Calculated properties

Compound & Space group & Case & Functional & Result \\
\hline
(010)-oriented orthorhombic CaRh2B2 surface & Fddd & 6.9 Å thick film & LDA & DOS near EF (about ±0.2 eV) 0.402 states/eV per atom \\
(10-10)-oriented trigonal La3Sb2S surface & P-3m1 & 15.3 Å thick film & BEEF-vdW & DOS near EF (about ±0.2 eV) 0.536 states/eV per atom \\
tetragonal CuZn8 & I4/mmm & - & r²SCAN & DOS near EF (about ±0.2 eV) 0.309 states/eV per atom \\
(100)-oriented monoclinic Pt3Cu4 surface & C2/m & 10.4 Å thick film & HSE06 & DOS near EF (about ±0.2 eV) 0.352 states/eV per atom \\
(100)-oriented tetragonal Hf2Al surface & I4/mcm & 10.1 Å thick film & HSE06 & DOS near EF (about ±0.2 eV) 0.610 states/eV per atom \\
V2MoPd & - & (110) thin film, thickness ~11 Å, Ni replacing the outermost Pd atoms & HSE06 & DOS near EF (about ±0.2 eV) 0.648 states/eV per atom \\
MnFe2Pt8 & C2/m & (001) surface, 11.8 Å film & r2SCAN+rVV10 & DOS near EF (about ±0.2 eV) 0.677 states/eV per atom; spin polarization near the Fermi level -23.17 %; highest spin moment of any atom 4.105 μ_B \\
(10-10)-oriented hexagonal MoNi3 surface & P63/mmc & 13.0 Å thick film & BEEF-vdW & DOS near EF (about ±0.2 eV) 0.986 states/eV per atom \\
tetragonal CeScSb & I4/mmm & - & r²SCAN & DOS near EF (about ±0.2 eV) 1.969 states/eV per atom; spin polarization near the Fermi level 69.24 %; highest spin moment of any atom 1.296 μ_B \\
LaRh4Sn6 & I-42m & (001) surface, 4.8 Å film & GGA-PBEsol & DOS near EF (about ±0.2 eV) 0.443 states/eV per atom \\
Pd2AuCu2 & - & (001) thin film, film thickness ca. 9 Å, Miller indices {110} referred to the underlying tetragonal lattice & HSE06 & DOS near EF (about ±0.2 eV) 0.256 states/eV per atom \\
(100)-oriented triclinic CuClI surface & P-1 & 16.2 Å thick film & MS-PBEl & DOS near EF (about ±0.2 eV) 0.887 states/eV per atom \\